| Formula | Space group | Case | Functional | Remark | Result |
|---|---|---|---|---|---|
| α-cristobalite SiO2(101) with 4.9 single silanols per nm² | - | band of the S-H stretch of SH bonded to Hf (one mode per cell) at the reacting site after the step O-HfCl3* + H2S → O-HfCl2(SH)* + HCl (earlier: HfCl4 binds at O-H and loses Cl as HCl), 1.6 nm² cell | rev-vdW-DF2 | such values missed their lab check in r2SCAN+rVV10; the product may have lower forms | ν̃_harm 2568 cm-1 |
| Si(100)-(2×1), with one NH2 and one H on each dimer, and every NH2 on the same side of the row | - | band of the symmetric N-H stretch of NH2 bonded to Si (3 modes per cell) at the reacting site before the step N-H* + SiMe3(NMe2) → N-SiMe3* + HNMe2, 1.2 nm² cell | PBEsol | - | intensity-weighted band center in the harmonic approximation 3391 cm-1 |
| hydroxylated m-HfO2(-111) surface (OH coverage: 2.3 nm⁻² terminal, 2.3 nm⁻² bridging) | - | band of the bend of OH bonded to two Hf (the highest in wavenumber of 5 such; 2 modes per cell) at the reacting site after the step (O)2HfCl2* + H2O → (O)2HfCl(OH)* + HCl (earlier: HfCl4 binds at O-H and loses Cl as HCl, then the grafted group loses Cl as HCl to another O-H), simulation cell of 1.3 nm² | rev-vdW-DF2 | such values missed their lab check in r2SCAN+rVV10; the product may have lower forms | intensity-weighted band center in the harmonic approximation 1067 cm-1 |
| β-Si3N4(0001) with NH2 and NH coverages of 6.0 and 6.0 nm⁻² | - | band of the antisymmetric N-H stretch of NH2 bonded to Hf and Si (mixed with the N-H stretch of weakly hydrogen-bonded NH bonded to two Si; one mode per cell) at the reacting site after the step N-H* + Hf(NEtMe)4 → N-Hf(NEtMe)3* + HNEtMe, simulation cell of 1.5 nm² | PBEsol | such values missed their lab check in r2SCAN+rVV10; the product may have lower forms | ν̃_harm 3431 cm-1 |
| alpha-Al2O3 | - | hydrogen-zirconium pair (H_i–Zr_Al), charge -2, C3 symmetry, local vibrational mode: the 2nd highest of 2, a bend or wag of H across its bonds to Al and Zr, 2-fold degenerate | HSE06 at r²SCAN's lattice | - | ν_harm 1135 cm-1 |
| diamond-cubic Ge | Fd-3m | interstitial C, at the measured lattice, charge 0, Cs symmetry, local vibrational mode: the 2nd highest of 3 | RPBE | the ground state's spin is unsure | vibrational wavenumber in the harmonic approximation using a cell with 64 sites and a single k point 735 cm-1 |
| 4H-SiC(0001) slab with one OH adsorbed on every first-layer Si atom | - | band of the O-H stretch of hydrogen-bonded OH bonded to Si (12 modes per cell), simulation cell of 1.0 nm² | r²SCAN+rVV10 | an idealized termination | intensity-weighted band center in the harmonic approximation 3640 cm-1; ν̃_harm with H replaced by ²H 2651 cm-1 |